Crystal  Method  Remark  lg(k_fwd/s⁻¹) at 200 °C  lg(k_fwd/s⁻¹) at 300 °C  lg(k_fwd/s⁻¹) at 400 °C  log10 k_b (s⁻¹ per site, unit coverages) at 300 °C
decomposition step of surface-bound cyclic CCCH₂CH₂CHCHCH₂CH to cyclic CCCH₂CH₂CCHCH₂CH plus adsorbed H on Ru(0001)  harmonic transition-state theory on optB88-vdW//rev-vdW-DF2  the same calculation in rev-vdW-DF2 missed its lab check on barriers  10.6  11.1  11.4  8.9
the reaction Mo(CO)(NO)* → Mo(CO)* + NO* on Mo(111)  harmonic transition-state theory on optB88-vdW//rev-vdW-DF2  the same calculation in rev-vdW-DF2 missed its lab check on barriers; only an estimate, as no saddle converged  7.4  8.4  9.1  10.3